Relaxed structures from a DFT study of F on O's site next to Si on Ge's site in GeO2 (P42/mnm)

They can include metastable forms, forms that only their symmetry keeps from distorting, and reference structures, such as a clean host or a free molecule. Many lattices were held, and may come from another functional. Learned potentials proposed many of the starting structures, and made any amorphous part.

A supercell with the defect (1 F, 27 Ge, 55 O and 1 Si atoms, charge +1), relaxed in r2SCAN:
84
Lattice="-4.4116 0 8.6103 -8.8233 -4.4116 0 4.4116 -8.8233 -2.8701" pbc="T T T"
O -3.603 -9.657 -1.546
O -5.272 -12.384 -1.436
Ge -2.214 -11.03 -1.449
O 0.847 -9.678 -1.428
O -0.876 -7.954 -1.446
Ge -2.139 -6.551 -1.369
Ge 2.182 -6.643 -1.417
O 0.839 -5.281 -1.433
O -5.772 -10.167 -0.012
O -1.383 -10.154 -0.016
Ge -4.408 -8.82 -0.047
Ge -0.013 -8.829 0.005
O -7.444 -7.489 -0.02
O -3.049 -7.467 -0.023
O 1.338 -7.477 0.015
O -5.743 -5.777 -0.022
O -1.328 -5.737 0.044
Ge -4.406 -4.409 -0.001
Ge 0.023 -4.393 0.023
O -3.049 -3.069 0.001
O -1.357 -1.348 0
Ge -0.002 -0.01 -0.003
O -5.257 -12.374 1.434
Ge -6.62 -11.023 1.443
Ge -2.215 -11.022 1.429
O -3.571 -9.68 1.409
O -5.263 -7.963 1.407
O -0.862 -7.963 1.44
Ge -6.613 -6.622 1.409
O -7.968 -5.282 1.431
O -3.547 -5.267 1.433
O -5.252 -3.543 1.433
Ge -2.196 -2.206 1.438
Ge -2.209 -6.618 1.456
O 0.862 -5.256 1.467
O -0.829 -3.539 1.464
O -5.739 -5.738 2.826
O -7.479 -11.873 2.883
O -5.786 -10.155 2.884
O -1.361 -10.168 2.867
Ge -8.816 -8.817 2.919
Ge -4.426 -8.83 2.852
Ge 0 -8.827 2.872
O -7.453 -7.47 2.891
O -3.077 -7.48 2.868
O -1.357 -5.755 2.895
Ge -8.822 -4.413 2.867
Ge -4.389 -4.389 2.865
O -7.48 -3.057 2.857
O -3.029 -3.074 2.884
O -1.336 -1.362 2.884
Ge -6.55 -6.551 4.237
Ge -6.627 -11.028 4.319
O -3.57 -9.674 4.296
O -5.288 -7.953 4.31
O -0.859 -7.965 4.309
Ge -2.227 -6.642 4.301
O -7.955 -5.289 4.311
O -3.573 -5.279 4.314
O -5.27 -3.557 4.303
Ge -2.192 -2.204 4.316
O -3.565 -0.863 4.304
O -8.013 -9.656 4.419
O -9.643 -8.003 4.418
O -7.462 -11.908 5.74
O -5.759 -10.173 5.739
Si -8.985 -8.986 5.741
Ge -4.414 -8.83 5.738
F -7.486 -7.496 5.741
O -3.067 -7.481 5.745
O -5.789 -5.78 5.739
O -1.37 -5.769 5.745
O -10.174 -5.742 5.735
Ge -8.816 -4.401 5.74
Ge -4.401 -4.391 5.746
O -7.469 -3.065 5.737
O -3.062 -3.057 5.738
O -9.645 -8.004 7.062
Ge -11.013 -6.615 7.154
O -7.955 -5.293 7.164
O -9.664 -3.554 7.175
O -5.267 -3.562 7.182
Ge -6.62 -2.202 7.173
O -3.56 -0.866 7.173

A supercell with the defect (1 F, 27 Ge, 55 O and 1 Si atoms, charge +1), relaxed in HSE06:
84
Lattice="-4.4116 0 8.6103 -8.8233 -4.4116 0 4.4116 -8.8233 -2.8701" pbc="T T T"
O -3.609 -9.659 -1.544
O -5.268 -12.385 -1.436
Ge -2.213 -11.03 -1.449
O 0.842 -9.675 -1.429
O -0.873 -7.953 -1.445
Ge 2.181 -6.642 -1.415
Ge -2.137 -6.548 -1.366
O 0.836 -5.278 -1.433
O -5.776 -10.17 -0.011
O -1.385 -10.157 -0.016
Ge -4.409 -8.821 -0.048
Ge -0.013 -8.828 0.005
O -7.443 -7.485 -0.02
O -3.046 -7.464 -0.023
O 1.342 -7.475 0.016
O -5.747 -5.778 -0.023
O -1.33 -5.738 0.045
Ge -4.404 -4.409 -0.001
Ge 0.023 -4.392 0.023
O -3.046 -3.066 0.001
O -1.36 -1.35 0
Ge -0.003 -0.01 -0.002
O -5.252 -12.377 1.434
Ge -6.62 -11.023 1.444
Ge -2.214 -11.022 1.428
O -3.575 -9.678 1.408
O -5.26 -7.965 1.406
O -0.859 -7.965 1.44
Ge -6.613 -6.622 1.409
O -7.971 -5.28 1.431
O -3.549 -5.265 1.433
O -5.247 -3.545 1.432
Ge -2.196 -2.205 1.438
Ge -2.208 -6.618 1.457
O 0.859 -5.254 1.467
O -0.826 -3.54 1.465
O -5.741 -5.739 2.824
O -7.474 -11.872 2.883
O -5.788 -10.158 2.884
O -1.365 -10.17 2.867
Ge -8.817 -8.817 2.92
Ge -4.427 -8.83 2.851
Ge -0.003 -8.826 2.873
O -7.449 -7.466 2.892
O -3.074 -7.479 2.867
O -1.362 -5.758 2.895
Ge -8.821 -4.413 2.866
Ge -4.386 -4.387 2.865
O -7.475 -3.056 2.857
O -3.027 -3.069 2.884
O -1.34 -1.362 2.884
Ge -6.545 -6.548 4.233
Ge -6.626 -11.03 4.319
O -3.575 -9.672 4.296
O -5.284 -7.952 4.308
O -0.856 -7.967 4.31
Ge -2.228 -6.642 4.301
O -7.956 -5.286 4.31
O -3.576 -5.277 4.315
O -5.266 -3.559 4.303
Ge -2.194 -2.2 4.316
O -3.57 -0.86 4.305
O -8.019 -9.658 4.416
O -9.644 -8.006 4.415
O -7.459 -11.906 5.74
O -5.764 -10.173 5.738
Si -8.987 -8.986 5.74
Ge -4.416 -8.829 5.737
F -7.486 -7.496 5.74
O -3.064 -7.478 5.745
O -5.795 -5.785 5.739
O -1.374 -5.77 5.745
O -10.176 -5.744 5.735
Ge -8.814 -4.401 5.739
Ge -4.399 -4.389 5.746
O -7.466 -3.062 5.736
O -3.059 -3.053 5.738
O -9.646 -8.008 7.065
Ge -11.014 -6.612 7.155
O -7.956 -5.29 7.164
O -9.658 -3.557 7.175
O -5.264 -3.565 7.181
Ge -6.62 -2.202 7.173
O -3.565 -0.862 7.173

A supercell with the defect (1 F, 27 Ge, 55 O and 1 Si atoms, charge +1), relaxed in PBEsol:
84
Lattice="-4.4116 0 8.6103 -8.8233 -4.4116 0 4.4116 -8.8233 -2.8701" pbc="T T T"
O -3.604 -9.662 -1.543
O -5.265 -12.378 -1.437
Ge -2.214 -11.028 -1.448
O 0.842 -9.681 -1.429
O -0.874 -7.951 -1.446
Ge 2.185 -6.639 -1.418
Ge -2.139 -6.55 -1.365
O 0.832 -5.286 -1.434
O -5.776 -10.162 -0.012
O -1.387 -10.15 -0.015
Ge -4.408 -8.82 -0.047
Ge -0.012 -8.827 0.005
O -7.439 -7.493 -0.022
O -3.045 -7.471 -0.021
O 1.343 -7.48 0.014
O -5.747 -5.773 -0.021
O -1.333 -5.733 0.047
Ge -4.406 -4.409 -0.001
Ge 0.023 -4.393 0.023
O -3.044 -3.073 0
O -1.362 -1.343 0
O -5.251 -12.37 1.433
Ge -6.619 -11.023 1.443
Ge -2.214 -11.022 1.429
O -3.576 -9.684 1.409
O -5.257 -7.959 1.407
O -0.857 -7.959 1.441
Ge -6.614 -6.623 1.408
O -7.973 -5.287 1.431
O -3.551 -5.27 1.433
O -5.245 -3.538 1.433
Ge -2.197 -2.205 1.437
Ge -2.209 -6.619 1.459
O 0.858 -5.26 1.466
O -0.823 -3.533 1.464
O -5.743 -5.733 2.823
O -7.473 -11.878 2.882
O -5.79 -10.152 2.884
O -1.365 -10.165 2.867
Ge -8.816 -8.818 2.918
Ge -4.426 -8.829 2.852
Ge 0 -8.827 2.873
O -7.448 -7.473 2.89
O -3.072 -7.483 2.87
O -1.363 -5.749 2.896
Ge -8.821 -4.414 2.866
Ge -4.387 -4.388 2.865
O -7.475 -3.061 2.858
O -3.023 -3.077 2.884
O -1.341 -1.356 2.883
Ge -6.548 -6.549 4.234
Ge -6.627 -11.028 4.318
O -3.575 -9.677 4.296
O -5.285 -7.95 4.31
O -0.852 -7.959 4.309
Ge -2.224 -6.638 4.304
O -7.961 -5.296 4.312
O -3.58 -5.285 4.315
O -5.268 -3.556 4.303
Ge -2.191 -2.202 4.315
O -3.571 -0.867 4.304
O -8.014 -9.661 4.415
O -9.638 -7.995 4.415
O -7.455 -11.914 5.74
O -5.763 -10.169 5.738
Si -8.971 -8.971 5.74
Ge -4.413 -8.829 5.737
F -7.498 -7.519 5.741
O -3.062 -7.483 5.745
O -5.799 -5.782 5.74
O -1.372 -5.759 5.746
O -10.18 -5.734 5.735
Ge -8.816 -4.4 5.739
Ge -4.4 -4.39 5.746
O -7.464 -3.068 5.736
O -3.057 -3.06 5.738
O -9.64 -7.997 7.065
Ge -11.011 -6.614 7.155
O -7.962 -5.3 7.163
O -5.265 -3.561 7.181
O -9.657 -3.549 7.175
Ge -6.62 -2.202 7.173
O -3.565 -0.871 7.174
Ge -4.413 -0.009 8.607

A supercell with the defect (1 F, 27 Ge, 55 O and 1 Si atoms, charge +1), relaxed in RPBE:
84
Lattice="-4.4116 0 8.6103 -8.8233 -4.4116 0 4.4116 -8.8233 -2.8701" pbc="T T T"
O -3.603 -9.664 -1.547
O -5.265 -12.374 -1.437
Ge -2.215 -11.027 -1.449
O 0.844 -9.686 -1.428
O -0.875 -7.948 -1.447
Ge 2.187 -6.637 -1.419
Ge -2.139 -6.549 -1.364
O 0.831 -5.291 -1.434
O -5.775 -10.156 -0.012
O -1.388 -10.144 -0.015
Ge -4.407 -8.82 -0.048
Ge -0.012 -8.827 0.005
O -7.437 -7.5 -0.023
O -3.045 -7.476 -0.02
O 1.343 -7.483 0.014
O -5.746 -5.769 -0.021
O -1.332 -5.729 0.048
Ge -4.407 -4.408 -0.001
Ge 0.023 -4.393 0.023
O -3.044 -3.078 0.001
O -1.361 -1.339 -0.001
O -5.252 -12.365 1.433
Ge -6.619 -11.023 1.443
Ge -2.214 -11.022 1.429
O -3.576 -9.689 1.409
O -5.257 -7.954 1.407
O -0.857 -7.955 1.441
Ge -6.614 -6.624 1.408
O -7.972 -5.292 1.431
O -3.551 -5.275 1.433
O -5.246 -3.532 1.434
Ge -2.196 -2.206 1.437
Ge -2.209 -6.62 1.46
O 0.858 -5.265 1.467
O -0.821 -3.527 1.464
O -5.743 -5.729 2.823
O -7.475 -11.882 2.883
O -1.364 -10.161 2.867
O -5.791 -10.147 2.884
Ge -8.816 -8.818 2.92
Ge -4.426 -8.829 2.852
Ge 0.001 -8.828 2.873
O -7.448 -7.479 2.89
O -3.072 -7.487 2.871
O -1.362 -5.743 2.896
Ge -8.821 -4.414 2.866
Ge -4.387 -4.387 2.865
O -7.476 -3.065 2.857
O -3.021 -3.083 2.884
O -1.34 -1.353 2.883
Ge -6.547 -6.549 4.233
Ge -6.628 -11.027 4.318
O -3.573 -9.682 4.296
O -0.852 -7.955 4.309
O -5.286 -7.948 4.311
Ge -2.222 -6.637 4.305
O -7.963 -5.302 4.312
O -3.581 -5.29 4.315
O -5.269 -3.553 4.303
Ge -2.189 -2.203 4.315
O -3.57 -0.872 4.303
O -8.014 -9.663 4.419
O -9.636 -7.991 4.419
O -7.454 -11.92 5.74
O -5.761 -10.166 5.738
Si -8.967 -8.967 5.74
Ge -4.412 -8.83 5.737
F -7.504 -7.531 5.741
O -3.061 -7.487 5.745
O -5.799 -5.778 5.74
O -1.368 -5.751 5.746
O -10.181 -5.729 5.735
Ge -8.816 -4.4 5.739
Ge -4.401 -4.391 5.746
O -7.464 -3.073 5.736
O -3.059 -3.064 5.738
O -9.638 -7.992 7.061
Ge -11.009 -6.616 7.154
O -7.964 -5.306 7.163
O -5.266 -3.558 7.182
O -9.658 -3.544 7.175
Ge -6.62 -2.202 7.173
O -3.564 -0.876 7.174
Ge -4.413 -0.01 8.607
